DFT results

amorphous SiO₂ surface with an OH density of 4.1 nm⁻², bis(N,N'-diisopropylacetamidinato)manganese adsorbed on a full inhibitor layer of (dimethylamino)trimethylsilane (bound by SiMe3(NMe2) + H* → SiC3H9* + C2H7N; 2.8 per nm²), less one molecule per cell,, in-plane cell area 1.45 nm², pressure of the gas 10 Pa by transition-state theory on optB88-vdW//r²SCAN+rVV10 (remark: not checked against measurements; crowded by its periodic images; one patch of a glass that a learned potential made; the slab has a lower form; with estimated vibrations) => log10 of the equilibrium fractional coverage by the intact molecule at 250 °C, ignoring reactions -4.2
bare W(110), dichlorobis(cyclopentadienyl)hafnium adsorbed on a full inhibitor layer of aniline (bound by aniline → C6H6N* + ½ H2; 2.7 per nm²), 1.48 nm² cell, gas at 10 Pa by transition-state theory on optB88-vdW//r²SCAN+rVV10 (remark: not checked against measurements; with estimated vibrations) => log10 of the equilibrium fractional coverage by the intact molecule at 250 °C, ignoring reactions -4.8
amorphous HfO₂ surface with an OH density of 6.7 nm⁻², tetrakis(dimethylamido)hafnium adsorbed on a full inhibitor layer of 1-octanethiol (bound by OctSH + OH* → C8H17S* + H2O; 4.2 per nm²), less one molecule per cell,, in-plane cell area 1.19 nm², pressure of the gas 10 Pa by transition-state theory on ωB97M-V//r²SCAN+rVV10 (remark: not checked against measurements; one patch of a glass that a learned potential made; with estimated vibrations) => log10 of the equilibrium fractional coverage by the intact molecule at 250 °C, ignoring reactions -8.3
bare ruthenium(0001), tetrakis(dimethylamido)hafnium adsorbed on a full inhibitor layer of 1,2-ethanedithiol (bound by ethanedithiol → C2H5S2* + ½ H2; 3.2 per nm²), less one molecule per cell,, in-plane cell area 1.57 nm², pressure of the gas 10 Pa by transition-state theory on optB88-vdW//r²SCAN+rVV10 (remark: not checked against measurements; with estimated vibrations) => log10 of the equilibrium fractional coverage by the intact molecule at 250 °C, ignoring reactions -3.8
clean TiN(100) surface, dicarbonyl(cyclopentadienyl)(ethyl)ruthenium adsorbed on a full inhibitor layer of acetic acid (bound by AcOH → C2H3O2* + ½ H2; 5.6 per nm²), in-plane cell area 1.78 nm², pressure of the gas 10 Pa by transition-state theory on optB88-vdW//r²SCAN+rVV10 (remark: not checked against measurements; with estimated vibrations) => log10 of the equilibrium fractional coverage by the intact molecule at 250 °C, ignoring reactions -9.2
amorphous Al₂O₃ surface with an OH density of 7.2 nm⁻², MoCl5 adsorbed on a full inhibitor layer of trimethoxy(phenyl)silane (bound by SiPh(OMe)3 + H* → SiC8H11O2* + CH4O; 1.8 per nm²), in-plane cell area 1.11 nm², pressure of the gas 10 Pa by transition-state theory on optB88-vdW//r²SCAN+rVV10 (remark: not checked against measurements; one patch of a glass that a learned potential made; the slab has a lower form; with estimated vibrations) => log10 of the equilibrium fractional coverage by the intact molecule at 400 °C, ignoring reactions -6.1